one layer of pseudomorphic W on Mo(110) / r²SCAN+rVV10 (remark: the added element's arrangement is assumed) / d-band center εd (top-layer W, vs. EF) -0.01 eV
pseudomorphic tungsten film two atomic layers thick on (110)-oriented tantalum / r²SCAN+rVV10 (remark: the added element's arrangement is assumed) / d-band center εd (top-layer W, vs. EF) 0.22 eV
tungsten (110) surface with a quarter of its top-layer atoms replaced by aluminum / r²SCAN+rVV10 (remark: the added element's arrangement is assumed) / d-band center εd (top-layer W, vs. EF) 0.07 eV